Simulation summary

We ran rMS-RPBEl on trigonal In$_{2}$TeSe in P-3m1 and found that its effective mass of electrons is 0.09 mₑ.
We ran hybrid DFT (HSE06) on a neutral As interstitial in Pb4AsI5 in P-1 (30-atom cell, from the pure elements) (remark: doubtful: it includes the strain energy of another functional's geometry) and found that its E$_{f}$ is 1.32 eV.
When substitutional Re on the Ge site (ReGe) in half-Heusler TiPtGe (sublattice concentration 1/8) is calculated with DFT (r2SCAN), the lattice parameter along the a axis is 5.968 Å, the average distance from the dopant site to its 4 nearest neighbors is 2.586 Å and the relative variation of the volume per atom is 1.046 %.
We ran hybrid DFT (HSE06) on the (010) surface plane of orthorhombic TiTaNbMo$_{6}$ in Fmm2 (13.3 Å thick film) and found that its density of states within about 0.2 eV of the Fermi energy is 0.653 states/eV per atom.